Simulation summary

Calculations on MgSn4Te5 (I4/m) (temperature: 600, bands: hse06, carriers: holes, doping: 19) with AMSET without the carriers' screening of phonons (r2SCAN's bands fitted to HSE06's, with spin-orbit coupling) yield a Fröhlich scattering fraction for holes in the impurity-free crystal at 600 K of 94 %, a Fröhlich scattering rate for holes in the pristine material at 600 K of 40.6 per ps and a p-type Seebeck coefficient S (10¹⁹ cm⁻³, 600 K, AMSET) of 295 uV/K.
Calculations on rhombohedral GaAlP2 (R3m, no. 160) (temperature: 300) with Boltzmann equation in PET-MAD, on a structure that the potential relaxed and DFT didn't yield a proportion of lattice thermal conductivity due to interband phonon tunnelling at 300 K (Boltzmann transport, machine-learned interatomic potential) of 0.43 %, a fraction of the scattering of heat-carrying phonons arising from four-phonon (4ph) processes at 300 K in a Boltzmann transport calculation with a machine learning interatomic potential (MLIP) of 7.2 %, a phonon mean free path at 50% cumulative lattice thermal conductivity at 300 K (BTE, machine-learning potential) of 286.9 nm, a lattice thermal conductivity along the a axis at 300 K from the Boltzmann transport equation with a machine learning interatomic potential of 54.06 W m-1 K-1, a b-axis lattice thermal conductivity at 300 K (machine-learned interatomic potential, phonon BTE) of 54.06 W m-1 K-1 and a lattice thermal conductivity along the c axis at 300 K (BTE, MLIP) of 42.34 W m-1 K-1.
With DFT-PBEsol, we obtain for the (211) surface of C15 ZrCr2 (Fd-3m) (no spin) a surface energy σ of 2.93 J m-2.
Calculations on rhombohedral yttrium tungstate (R-3c, no. 167) with DFT (r2SCAN) yield a shear modulus μ of 15 GPa and a Young modulus of 41 GPa.
In the lab, In2Te5 (phase not stated) shows a formation enthalpy of -191.7 kJ/mol. With r2SCAN+rVV10, we obtain for diindium pentatelluride(I) an enthalpy of formation of -0.31 eV per atom.
With DFT (r2SCAN), we obtain for an orthorhombic Rb3ReO5(101) slab (P212121, no. 19) a surface energy σ of 0.23 J m-2.
With r2SCANh, we obtain for anti-Ruddlesden-Popper Sr4Sb2O (I4/mmm, no. 139) a theoretical direct gap E_g^dir of 1.90 eV, a theoretical fundamental gap including spin–orbit effects of 1.58 eV, a ρ of 4.74 g/cm³ and a decomposition energy (negative if stable) of -74 meV atom⁻¹.
With DFT (r2SCAN), we obtain for rhombohedral Ti4B4CN (R-3m, no. 166) a shear modulus μ of 208 GPa and a Young modulus of 494 GPa.
Calculations on Sr4YN3 (R-3m) with DFT (r2SCAN) yield a magnetic moment of 0.00 μ_B/atom.
Calculations on orthorhombic HfTaN2 (Pbcm, no. 57) with anisotropic Eliashberg theory in r2SCAN yield an anisotropic Migdal–Eliashberg critical temperature T_c calculated with r²SCAN of 1.1 K.
Calculations on tetragonal CuBe6BSe8 (P-42m, no. 111) (temperature: 300) with Boltzmann equation in PET-MAD, on a structure that the potential relaxed and DFT didn't yield a proportion of lattice thermal conductivity due to interband phonon tunnelling at 300 K (Boltzmann transport, machine-learned interatomic potential) of 0.71 %, a fraction of the scattering of heat-carrying phonons arising from four-phonon (4ph) processes at 300 K in a Boltzmann transport calculation with a machine learning interatomic potential (MLIP) of 6.2 %, a phonon mean free path at 50% cumulative lattice thermal conductivity at 300 K (BTE, machine-learning potential) of 187.5 nm, a lattice thermal conductivity along the a axis at 300 K from the Boltzmann transport equation with a machine learning interatomic potential of 25.19 W m-1 K-1, a b-axis lattice thermal conductivity at 300 K (machine-learned interatomic potential, phonon BTE) of 25.19 W m-1 K-1 and a lattice thermal conductivity along the c axis at 300 K (BTE, MLIP) of 20.61 W m-1 K-1.
With Boltzmann equation in r2SCAN+rVV10, with Si's mass set to 9, we obtain for rhombohedral ZnSi2Te (R3m, no. 160) (temperature: 300, mass of: Si, mass: 9.0) an off-diagonal share of the phonon thermal conductivity at 300 K from r2SCAN Boltzmann transport with one atomic species assigned a different mass of 0.18 %, a four-phonon contribution to the total scattering rate of heat-carrying phonons at 300 K with one element's mass modified (BTE, r2SCAN) of 15.0 %, a mean free path above which phonons carry half of the heat at 300 K (Boltzmann transport equation, r²SCAN, altered mass for one element) of 54.7 nm, a κ_ph,a (300 K, r2SCAN BTE, modified mass for one atomic species) of 38.98 W m-1 K-1, a phonon thermal conductivity along the b axis at T = 300 K from r²SCAN Boltzmann transport calculations with the mass of one atomic species modified of 38.98 W m-1 K-1 and a c-axis lattice thermal conductivity at 300 K from the Boltzmann transport equation in r2SCAN with the atomic mass of one element altered of 18.66 W m-1 K-1.
Calculations on rhombohedral Hf5ReOs4 (R-3m, no. 166) with DFT-PBEsol yield a ρ of 18.19 g/cm³ and an electronic DOS g(E_F) of 0.24 per eV per atom.
Calculations on tetragonal LiCuAl4 (P4/mmm, no. 123) with phonons alone in r2SCAN, at 300 K yield an electron MFP at 300 K from r²SCAN of 15.0 nm.
With r2SCAN+U, we obtain for TbBiV2W2O12 (Pc) a ρ of 7.94 g/cm³ and a decomposition energy (negative if stable) of 0 meV atom⁻¹.
With r2SCAN+rVV10, we obtain for trigonal W8Se9S16 (P-3, no. 147) a shear modulus μ of 27 GPa and a Young modulus of 67 GPa.
Calculations on triclinic Cs4Sc2S5 (P-1, no. 2) with DFT (r2SCAN) yield a shear modulus μ of 5 GPa and a Young modulus of 13 GPa.
Calculations on tetragonal CdGa2SnAs4 (I-42m, no. 121) with r2SCAN+rVV10 yield a shear modulus μ of 34 GPa and a Young modulus of 87 GPa.
With DFT (r2SCAN), we obtain for an orthorhombic Sc4SbS2(130) slab (Cmcm, no. 63) a WF of 3.34 eV.
With r2SCAN+rVV10, we obtain for rhombohedral BiInGe2Te6 (R3, no. 146) a shear modulus μ of 15 GPa and a Young modulus of 37 GPa.
With r2SCAN+rVV10, we obtain for a tetragonal K2NaAlH2F4(111) slab (I4/mmm, no. 139) a surface energy σ of 0.63 J m-2.
With DFT (r2SCAN), we obtain for TaO(AsO4) (P4/n) a static k value of 14.6.
Calculations on orthorhombic TbNiSi2 (Cmcm, no. 63) with DFT (r2SCAN) yield an enthalpy of formation of -0.89 eV per atom.
Calculations on rhombohedral ScSbO3 (R-3, no. 148) with optB86b-vdW yield a ρ of 4.42 g/cm³ and a decomposition energy (negative if stable) of 50 meV atom⁻¹.
With DFT (r2SCAN), we obtain for BaLaPd2O4 (P4/mmm) a ρ of 7.55 g/cm³, a decomposition energy (negative if stable) of 105 meV atom⁻¹, an atomisation energy per atom of 5.26 eV per atom and an electronic DOS g(E_F) of 0.20 per eV per atom.
With DFT (r2SCAN), we obtain for rhombohedral Mg2SeS (R3m, no. 160) a theoretical E_gap of 3.41 eV.
With r2SCAN+rVV10, we obtain for monoclinic TiNbMoSb2Te5 (Cm, no. 8) an enthalpy of formation of -0.42 eV per atom.
Calculations on a tetragonal SrCu4As3(113) slab (P4/mmm, no. 123) with DFT (r2SCAN) yield a surface energy σ of 0.63 J m-2.
With PBEsol, with HSE06's band energies, we obtain for orthorhombic Zn2AlAsSe2 (Cmc21, no. 36) (carriers: electrons) a μ_e (best axis, full e–ph matrix elements) of 1100 cm²/(V s), a product of the electron mobility and the 3/2 power of the relative DOS effective mass of 52 cm²/(V s), an electron momentum scattering time of 83 fs, a thermopower magnitude at an electron density of 10¹⁸ cm⁻³ from the same model of 210 uV/K, an acoustic-phonon resistivity share ρ_ac/ρ for electrons (nearest 5%) of 0.00 % and an electron density-of-states effective mass (HSE06) of 0.14 m_0.
Calculations on trigonal InGa2AlS4 (P3m1, no. 156) with DFT (r2SCAN) yield a ρ of 3.59 g/cm³, a decomposition energy (negative if stable) of 94 meV atom⁻¹ and an atomisation energy per atom of 3.74 eV per atom.
With an independent-particle absorption spectrum (r2SCAN+U), we obtain for orthorhombic Na4CuO3 (Immm, no. 71) a theoretical maximum solar cell efficiency for a film 100 nm thick of 11.3 %.
With Meep, on r2SCAN+rVV10 with the gap of HSE06, we obtain for trigonal Bi2PdGeSb2O12 (P312, no. 149) a wire-grid extinction ratio (ER) at λ = 193 nm of 41.6 dB and a wire-grid polarizer transmittance at 193 nm of 27 %.